compound, space group, case, theory, remark, result
C2Si, P3m1, "(11-20) facet, 5.9 Å thick film", GGA-PBE, -, conduction band minimum below the vacuum level 4.7 eV
Cd3SSeTe, P3m1, "(11-20) facet, 4.4 Å thick film", HSE, -, conduction band minimum below the vacuum level 3.4 eV
D019 WCo3, P6_3/mmc, "(0001) facet, 6.1 Å thick film", GGA-PBE, -, magnetic moment per atom 0.4 μB per atom
W3Ni, Pm-3m, "(111) facet, 11.2 Å thick film", GGA-PBE, doubtful: it includes the strain energy of another functional's geometry, surface energy γ 2.8 J/m2
Pt2Pd2GeSi, Cm, "Ni at the Si position (Ni_Si) (next to 4 Pd and 4 Pt), 1 in every 6 substituted", r²SCAN, -, DOS within ~0.4 eV of EF 0.363 states/eV per atom
Al4TeSe2S, P3m1, "Sn at the Al position (Sn_Al) (site 4 of 4), (0001) biaxial strain ε∥ = +0.75% (ordered-cell indexing), 6.25% Sn", PBE+D3(BJ), -, "lattice parameter a 3.799 Å; unit-cell edge length c 16.25 Å; ⟨dNN⟩ (dopant site, 4-fold coordination) 2.677 Å; ΔV_atom/V_atom 0.032 %"
NbSe2, P6_3/mmc, "neutral Nb interstitial (Nb_i), 36 atoms per supercell", DFT-LDA, -, DOS within ~0.4 eV of EF 0.567 states/eV per atom
Al7SnTe2Se2S4, P3m1, near pair, PBE+D3, doubtful: it includes the strain energy of another functional's geometry, pair binding energy (negative = bound) 0.375 eV